Ag at the Σ5 (310)[001] symmetric tilt grain boundary in bcc Mo, one solute atom per 0.78 nm² | r2SCAN (remark: this method missed its lab check) | segregation energy at the most stable site, relative to a substitutional site in bulk Mo (negative = favorable segregation) -0.73 eV